DFT results

Calculations on Sr2Pd6As (C2/m) with r2SCAN meta-GGA yield a calculated band gap E_g of 0.00 eV.